Calculated properties

Calculations on Ga5 In1 P5 Sb1 (space group P3m1) with PBEsol yield a compression modulus of 71 GPa.
Calculations on B2 C1 Hf3 (space group I4/mmm) with PBEsol yield a ρλ perpendicular to the c-axis of 8.724 10⁻¹⁶ Ω m², a c-axis resistivity–mean free path product of 9.447 10⁻¹⁶ Ω m², a Hill-averaged Poisson ratio of 0.248, a v_L (polycrystal) of 5.481 km s⁻¹, a S-wave velocity of the polycrystalline material of 3.173 km s⁻¹ and a Debye temperature from elastic constants of 444.2 K.
With TM, we obtain for Ba2SrTeS2 (space group Cm) (remark: doubtful: it includes the strain energy of another functional's geometry) an energy of mixing ΔE_mix (reference states: Ba2SrS3 and Ba2SrTe3, both in space group P-3m1) of 50.33 meV/atom.
With r²SCAN, we obtain for C4 Hf1 Nb2 V1 (space group P4/mmm) a heat of formation of -0.71 eV per atom.
Calculations on MgHgZnTe3 (space group Imm2) with PBEsol yield a cell volume per atom of 31.8 Å3/atom.
With PET-MAD-S 1.6 (machine-learned potential), we obtain for Lu1 O4 Ta1 (space group P2/c) (+2.4% uniaxial strain along [010]) a lowest optical-branch frequency at the BZ center (negative for an imaginary mode) of 84.40 cm-1.
With PET-OMat-S (machine-learned potential), we obtain for Ga1 Mg1 Pt2 (space group I4/mmm) an isotropic shear modulus μ (Hill approximation) of 55.14 GPa, a Young's modulus E in the Hill approximation of 147.3 GPa, a C11 of 194.8 GPa, a C12 of 142.6 GPa, a C13 of 116.1 GPa and a C33 of 204.0 GPa.
With r²SCAN, we obtain for Al2 As2 Ga1 P1 (space group I-4m2) a cell volume per atom of 22.0 Å3/atom.